Simulation summary

* AuAl2 (gold dialuminide) (space group Fm-3m), interstitial Cl (Cl_i) diffusion: PBEsol + harmonic transition-state theory on rescaled r²SCAN geometries and vibrations (remark: not checked against measurements; the barrier differs much at the rougher settings that chose the path; most of the impurity would be trapped at vacancies, so a measured diffusivity would be lower; reaching this path from the most stable site may cost more) log10 diffusivity (m²/s, T = 100 °C) -10.3, log10 diffusivity (m²/s, T = 400 °C) -9.1, log10 diffusivity (m²/s, T = 800 °C) -8.5, diffusion E_a (local Arrhenius slope, 400 °C) 0.20 eV, log10 of the diffusion pre-exponential factor D_0 (m²/s) at 400 °C -7.6
* RhAl (rhodium aluminide) (space group Pm-3m), interstitial N (N_i) diffusion: r²SCAN+rVV10 + harmonic transition-state theory on rescaled r²SCAN geometries and vibrations (remark: not checked against measurements; most of the impurity would be trapped at vacancies, so a measured diffusivity would be lower) log10 diffusivity (m²/s, T = 100 °C) -9.1, log10 diffusivity (m²/s, T = 400 °C) -8.1, log10 diffusivity (m²/s, T = 800 °C) -7.7, diffusion E_a (local Arrhenius slope, 400 °C) 0.16 eV, log10 of the diffusion pre-exponential factor D_0 (m²/s) at 400 °C -7.0
* Ag (metallic silver) (space group Fm-3m), interstitial O (O_i) diffusion: r²SCAN+rVV10 + harmonic transition-state theory on rescaled r²SCAN geometries and vibrations (remark: the same calculation in r2SCAN missed its lab check on diffusivities) log10 diffusivity (m²/s, T = 100 °C) -13.6, log10 diffusivity (m²/s, T = 400 °C) -10.4, log10 diffusivity (m²/s, T = 800 °C) -8.9, diffusion E_a (local Arrhenius slope, 400 °C) 0.54 eV, log10 of the diffusion pre-exponential factor D_0 (m²/s) at 400 °C -6.3
* Mo (space group Im-3m), H migration by the interstitial mechanism, no tunneling: RPBE + harmonic transition-state theory on rescaled r²SCAN geometries and vibrations (remark: the same calculation in r2SCAN missed its lab check on activation energies) log10 diffusivity (m²/s, T = 100 °C) -8.7, log10 diffusivity (m²/s, T = 400 °C) -7.8, log10 diffusivity (m²/s, T = 800 °C) -7.4, diffusion E_a (local Arrhenius slope, 400 °C) 0.15 eV, log10 of the diffusion pre-exponential factor D_0 (m²/s) at 400 °C -6.7
* TiSi (titanium monosilicide) (space group Pnma), interstitial N (N_i) diffusion, in the fastest direction, along [010]: RPBE + harmonic transition-state theory on rescaled r²SCAN geometries and vibrations (remark: not checked against measurements) log10 diffusivity (m²/s, T = 100 °C) -19.4, log10 diffusivity (m²/s, T = 400 °C) -13.7, log10 diffusivity (m²/s, T = 800 °C) -11.0, diffusion E_a (local Arrhenius slope, 400 °C) 0.94 eV, log10 of the diffusion pre-exponential factor D_0 (m²/s) at 400 °C -6.6
* W (wolfram) (space group Im-3m), interstitial P (P_i) diffusion: PBEsol + harmonic transition-state theory on rescaled r²SCAN geometries and vibrations (remark: not checked against measurements; the barrier differs much at the rougher settings that chose the path; most of the impurity would be trapped at vacancies, so a measured diffusivity would be lower) log10 diffusivity (m²/s, T = 100 °C) -11.9, log10 diffusivity (m²/s, T = 400 °C) -9.9, log10 diffusivity (m²/s, T = 800 °C) -8.9, diffusion E_a (local Arrhenius slope, 400 °C) 0.34 eV, log10 of the diffusion pre-exponential factor D_0 (m²/s) at 400 °C -7.3
* TiN (titanium(III) nitride) (space group Fm-3m), interstitial He (He_i) diffusion: r²SCAN + harmonic transition-state theory (remark: not checked against measurements; most of the impurity would be trapped at vacancies, so a measured diffusivity would be lower) log10 diffusivity (m²/s, T = 100 °C) -17.0, log10 diffusivity (m²/s, T = 400 °C) -12.2, log10 diffusivity (m²/s, T = 800 °C) -9.9, diffusion E_a (local Arrhenius slope, 400 °C) 0.81 eV, log10 of the diffusion pre-exponential factor D_0 (m²/s) at 400 °C -6.1
* Rh (elemental rhodium) (space group Fm-3m), interstitial B (B_i) diffusion: r²SCAN + harmonic transition-state theory (remark: this method missed its lab check on diffusivities) log10 diffusivity (m²/s, T = 100 °C) -35.9, log10 diffusivity (m²/s, T = 400 °C) -22.8, log10 diffusivity (m²/s, T = 800 °C) -16.8, diffusion E_a (local Arrhenius slope, 400 °C) 2.17 eV, log10 of the diffusion pre-exponential factor D_0 (m²/s) at 400 °C -6.6
* TiSi2 (titanium disilicide) (space group Fddd), interstitial F (F_i) diffusion, with a the shortest axis and c the longest, in the fastest direction, along [100]: r²SCAN + harmonic transition-state theory (remark: not checked against measurements; most of the impurity would be trapped at vacancies, so a measured diffusivity would be lower) log10 diffusivity (m²/s, T = 100 °C) -11.4, log10 diffusivity (m²/s, T = 400 °C) -9.5, log10 diffusivity (m²/s, T = 800 °C) -8.6, diffusion E_a (local Arrhenius slope, 400 °C) 0.32 eV, log10 of the diffusion pre-exponential factor D_0 (m²/s) at 400 °C -7.1
* added oxygen atom in amorphous Ta4N5, mean over cells, no tunneling: PBEsol + harmonic transition-state theory on rescaled r²SCAN geometries and vibrations (remark: not checked against measurements; a most stable site has a host atom moved to another place, and a lower one may have been missed; a lower path may have been missed; for H in metallic glasses such barriers are mostly above the measured ones; a learned potential made the glass; may be off by several orders of magnitude) log₁₀[D(25 °C)/(m²/s)] -63.3, log₁₀[D(100 °C)/(m²/s)] -51.9, log₁₀[D(400 °C)/(m²/s)] -31.8
* Ir (iridium) (space group Fm-3m), interstitial H (H_i) diffusion, no tunneling: RPBE + harmonic transition-state theory on rescaled r²SCAN geometries and vibrations (remark: the same calculation in r2SCAN missed its lab check on activation energies) log10 diffusivity (m²/s, T = 100 °C) -12.6, log10 diffusivity (m²/s, T = 400 °C) -10.0, log10 diffusivity (m²/s, T = 800 °C) -8.8, diffusion E_a (local Arrhenius slope, 400 °C) 0.42 eV, log10 of the diffusion pre-exponential factor D_0 (m²/s) at 400 °C -6.8
* TiAl3 (titanium trialuminide) (space group I4/mmm), interstitial H (H_i) diffusion, no tunneling, in the fastest direction, within the (001) plane: r²SCAN + harmonic transition-state theory (remark: not checked against measurements) log10 diffusivity (m²/s, T = 100 °C) -12.2, log10 diffusivity (m²/s, T = 400 °C) -9.4, log10 diffusivity (m²/s, T = 800 °C) -8.3, diffusion E_a (local Arrhenius slope, 400 °C) 0.44 eV, log10 of the diffusion pre-exponential factor D_0 (m²/s) at 400 °C -6.1
* NiAl (nickel monoaluminide) (space group Pm-3m), interstitial N (N_i) diffusion: PBEsol + harmonic transition-state theory on rescaled r²SCAN geometries and vibrations (remark: not checked against measurements) log10 diffusivity (m²/s, T = 100 °C) -12.7, log10 diffusivity (m²/s, T = 400 °C) -10.0, log10 diffusivity (m²/s, T = 800 °C) -8.8, diffusion E_a (local Arrhenius slope, 400 °C) 0.44 eV, log10 of the diffusion pre-exponential factor D_0 (m²/s) at 400 °C -6.7
* NiSi (nickel monosilicide) (space group Pnma), interstitial He (He_i) diffusion, on the way He takes a site of Si and pushes that atom out, in the slowest direction, along [100]: r²SCAN+rVV10 + harmonic transition-state theory on rescaled r²SCAN geometries and vibrations (remark: not checked against measurements; most of the impurity would be trapped at vacancies, so a measured diffusivity would be lower) log10 diffusivity (m²/s, T = 100 °C) -20.3, log10 diffusivity (m²/s, T = 400 °C) -13.9, log10 diffusivity (m²/s, T = 800 °C) -11.0, diffusion E_a (local Arrhenius slope, 400 °C) 1.06 eV, log10 of the diffusion pre-exponential factor D_0 (m²/s) at 400 °C -6.0
* Ni3Al (trinickel aluminide) (space group Pm-3m), interstitial Cl (Cl_i) diffusion: r²SCAN+rVV10 + harmonic transition-state theory on rescaled r²SCAN geometries and vibrations (remark: not checked against measurements; run without spin, though r2SCAN would give the crystal moments; the small cell strains the interstitial, raising its energy; the small cell strains the saddle, raising its energy; most of the impurity would be trapped at vacancies, so a measured diffusivity would be lower) log10 diffusivity (m²/s, T = 100 °C) -22.9, log10 diffusivity (m²/s, T = 400 °C) -15.7, log10 diffusivity (m²/s, T = 800 °C) -12.4, diffusion E_a (local Arrhenius slope, 400 °C) 1.19 eV, log10 of the diffusion pre-exponential factor D_0 (m²/s) at 400 °C -6.8
* Co (cobalt metal) (space group P6_3/mmc), interstitial O (O_i) diffusion, ferromagnetic, in the fastest direction, nearly isotropic: r²SCAN + harmonic transition-state theory on rescaled RPBE geometries and vibrations (remark: the same calculation in RPBE missed its lab check on diffusivities; this functional tends to overestimate metals' moments) log10 diffusivity (m²/s, T = 100 °C) -18.9, log10 diffusivity (m²/s, T = 400 °C) -13.3, log10 diffusivity (m²/s, T = 800 °C) -10.7, diffusion E_a (local Arrhenius slope, 400 °C) 0.93 eV, log10 of the diffusion pre-exponential factor D_0 (m²/s) at 400 °C -6.3
* Ni (nickel) (space group Fm-3m), interstitial F (F_i) diffusion, ferromagnetic: PBEsol + harmonic transition-state theory on rescaled RPBE geometries and vibrations (remark: not checked against measurements; most of the impurity would be trapped at vacancies, so a measured diffusivity would be lower) log10 diffusivity (m²/s, T = 100 °C) -12.6, log10 diffusivity (m²/s, T = 400 °C) -9.8, log10 diffusivity (m²/s, T = 800 °C) -8.5, diffusion E_a (local Arrhenius slope, 400 °C) 0.47 eV, log10 of the diffusion pre-exponential factor D_0 (m²/s) at 400 °C -6.3
* Ti (titanium) (space group P6_3/mmc), interstitial N (N_i) diffusion, in the slowest direction, within the (001) plane: RPBE + harmonic transition-state theory on rescaled r²SCAN geometries and vibrations (remark: the same calculation in r2SCAN missed its lab check on diffusivities) log10 diffusivity (m²/s, T = 100 °C) -37.1, log10 diffusivity (m²/s, T = 400 °C) -23.2, log10 diffusivity (m²/s, T = 800 °C) -16.7, diffusion E_a (local Arrhenius slope, 400 °C) 2.32 eV, log10 of the diffusion pre-exponential factor D_0 (m²/s) at 400 °C -5.9
* IrAl (space group Pm-3m), O migration by the interstitial mechanism: RPBE + harmonic transition-state theory on rescaled r²SCAN geometries and vibrations (remark: not checked against measurements; the real crystal is probably full of vacancies, unlike this ideal one; most of the impurity would be trapped at vacancies, so a measured diffusivity would be lower) log10 diffusivity (m²/s, T = 100 °C) -9.6, log10 diffusivity (m²/s, T = 400 °C) -8.4, log10 diffusivity (m²/s, T = 800 °C) -7.9, diffusion E_a (local Arrhenius slope, 400 °C) 0.19 eV, log10 of the diffusion pre-exponential factor D_0 (m²/s) at 400 °C -7.0
* CuAl2 (copper dialuminide) (space group I4/mcm), interstitial F (F_i) diffusion, in the fastest direction, along [001]: RPBE + harmonic transition-state theory on rescaled r²SCAN geometries and vibrations (remark: not checked against measurements) log10 diffusivity (m²/s, T = 100 °C) -10.2, log10 diffusivity (m²/s, T = 400 °C) -8.4, log10 diffusivity (m²/s, T = 800 °C) -7.5, diffusion E_a (local Arrhenius slope, 400 °C) 0.30 eV, log10 of the diffusion pre-exponential factor D_0 (m²/s) at 400 °C -6.1
* TiAl (titanium monoaluminide) (space group P4/mmm), interstitial N (N_i) diffusion, in the fastest direction, within the (001) plane: RPBE + harmonic transition-state theory on rescaled r²SCAN geometries and vibrations (remark: not checked against measurements; run without spin, though r2SCAN would give the crystal moments; reaching this path from the most stable site may cost more) log10 diffusivity (m²/s, T = 100 °C) -32.9, log10 diffusivity (m²/s, T = 400 °C) -21.0, log10 diffusivity (m²/s, T = 800 °C) -15.5, diffusion E_a (local Arrhenius slope, 400 °C) 1.98 eV, log10 of the diffusion pre-exponential factor D_0 (m²/s) at 400 °C -6.2
* added chlorine atom in amorphous Ti42Si8N50, mean over cells, no tunneling: PBEsol + harmonic transition-state theory on rescaled r²SCAN geometries and vibrations (remark: not checked against measurements; a most stable site has a host atom moved to another place, and a lower one may have been missed; the glass itself settled at a site, which makes this unsure; a site's energy may be too low, if the glass itself settled; the glass itself settled at a saddle, which makes this unsure; mostly host atoms move at a saddle, so the prefactor is poor; for H in metallic glasses such barriers are mostly above the measured ones; a learned potential made the glass; may be off by several orders of magnitude) log₁₀[D(25 °C)/(m²/s)] -68.7, log₁₀[D(100 °C)/(m²/s)] -56.3, log₁₀[D(400 °C)/(m²/s)] -34.3
* Ru (space group P63/mmc), H migration by the interstitial mechanism, no tunneling, in the fastest direction, along [001]: RPBE + harmonic transition-state theory on rescaled r²SCAN geometries and vibrations (remark: the same calculation in r2SCAN missed its lab check on activation energies) log10 diffusivity (m²/s, T = 100 °C) -13.7, log10 diffusivity (m²/s, T = 400 °C) -10.4, log10 diffusivity (m²/s, T = 800 °C) -8.8, diffusion E_a (local Arrhenius slope, 400 °C) 0.55 eV, log10 of the diffusion pre-exponential factor D_0 (m²/s) at 400 °C -6.2
* RuAl (space group Pm-3m), B migration by the interstitial mechanism: RPBE + harmonic transition-state theory on rescaled r²SCAN geometries and vibrations (remark: not checked against measurements) log10 diffusivity (m²/s, T = 100 °C) -23.1, log10 diffusivity (m²/s, T = 400 °C) -15.3, log10 diffusivity (m²/s, T = 800 °C) -11.7, diffusion E_a (local Arrhenius slope, 400 °C) 1.30 eV, log10 of the diffusion pre-exponential factor D_0 (m²/s) at 400 °C -5.6
* WC (tungsten monocarbide) (space group P-6m2), interstitial O (O_i) diffusion, in the slowest direction, within the (001) plane: r²SCAN+rVV10 + harmonic transition-state theory on rescaled r²SCAN geometries and vibrations (remark: not checked against measurements; a lower path may have been missed; most of the impurity would be trapped at vacancies, so a measured diffusivity would be lower) log10 diffusivity (m²/s, T = 100 °C) -44.6, log10 diffusivity (m²/s, T = 400 °C) -27.2, log10 diffusivity (m²/s, T = 800 °C) -19.2, diffusion E_a (local Arrhenius slope, 400 °C) 2.89 eV, log10 of the diffusion pre-exponential factor D_0 (m²/s) at 400 °C -5.6
* VSi2 (vanadium disilicide) (space group P6_222), interstitial H (H_i) diffusion, no tunneling, in the slowest direction, within the (001) plane: RPBE + harmonic transition-state theory on rescaled r²SCAN geometries and vibrations (remark: not checked against measurements) log10 diffusivity (m²/s, T = 100 °C) -12.3, log10 diffusivity (m²/s, T = 400 °C) -9.6, log10 diffusivity (m²/s, T = 800 °C) -8.4, diffusion E_a (local Arrhenius slope, 400 °C) 0.44 eV, log10 of the diffusion pre-exponential factor D_0 (m²/s) at 400 °C -6.3
* Os (osmium) (space group P6_3/mmc), interstitial O (O_i) diffusion, in the slowest direction, within the (001) plane: PBEsol + harmonic transition-state theory on rescaled r²SCAN geometries and vibrations (remark: the same calculation in r2SCAN missed its lab check on diffusivities; most of the impurity would be trapped at vacancies, so a measured diffusivity would be lower; reaching this path from the most stable site may cost more) log10 diffusivity (m²/s, T = 100 °C) -35.4, log10 diffusivity (m²/s, T = 400 °C) -22.4, log10 diffusivity (m²/s, T = 800 °C) -16.3, diffusion E_a (local Arrhenius slope, 400 °C) 2.17 eV, log10 of the diffusion pre-exponential factor D_0 (m²/s) at 400 °C -6.1
* TaN (space group P-62m), F migration by the interstitial mechanism, on the way F takes a site of N and pushes that atom out, in the slowest direction, within the (001) plane: PBEsol + harmonic transition-state theory on rescaled r²SCAN geometries and vibrations (remark: not checked against measurements; a lower path may have been missed) log10 diffusivity (m²/s, T = 100 °C) -65.7, log10 diffusivity (m²/s, T = 400 °C) -39.2, log10 diffusivity (m²/s, T = 800 °C) -26.9, diffusion E_a (local Arrhenius slope, 400 °C) 4.41 eV, log10 of the diffusion pre-exponential factor D_0 (m²/s) at 400 °C -6.2
* an extra C atom in amorphous TaN, mean over cells, no tunneling: r²SCAN + harmonic transition-state theory (remark: not checked against measurements; a most stable site has a host atom moved to another place, and a lower one may have been missed; leaves out a cell with no converged saddle; for H in metallic glasses such barriers are mostly above the measured ones; a learned potential made the glass; may be off by several orders of magnitude) log₁₀[D(25 °C)/(m²/s)] -70.9, log₁₀[D(100 °C)/(m²/s)] -57.9, log₁₀[D(400 °C)/(m²/s)] -35.0
* OsAl (space group Pm-3m), B migration by the interstitial mechanism: r²SCAN+rVV10 + harmonic transition-state theory on rescaled r²SCAN geometries and vibrations (remark: not checked against measurements) log10 diffusivity (m²/s, T = 100 °C) -30.1, log10 diffusivity (m²/s, T = 400 °C) -19.1, log10 diffusivity (m²/s, T = 800 °C) -14.0, diffusion E_a (local Arrhenius slope, 400 °C) 1.83 eV, log10 of the diffusion pre-exponential factor D_0 (m²/s) at 400 °C -5.5
* Ti2AlC (space group P6_3/mmc), interstitial B (B_i) diffusion, in the slowest direction, along [001]: r²SCAN + harmonic transition-state theory (remark: not checked against measurements) log10 diffusivity (m²/s, T = 100 °C) -47.5, log10 diffusivity (m²/s, T = 400 °C) -29.0, log10 diffusivity (m²/s, T = 800 °C) -20.5, diffusion E_a (local Arrhenius slope, 400 °C) 3.06 eV, log10 of the diffusion pre-exponential factor D_0 (m²/s) at 400 °C -6.1
* added oxygen atom in amorphous Ti35Al15N50, mean over cells, no tunneling: r²SCAN + harmonic transition-state theory (remark: not checked against measurements; the glass itself settled at a saddle, which makes this unsure; a most stable site has a host atom moved to another place, and a lower one may have been missed; leaves out a cell with no converged saddle; for H in metallic glasses such barriers are mostly above the measured ones; a learned potential made the glass; may be off by several orders of magnitude) log₁₀[D(25 °C)/(m²/s)] -63.2, log₁₀[D(100 °C)/(m²/s)] -51.8, log₁₀[D(400 °C)/(m²/s)] -31.6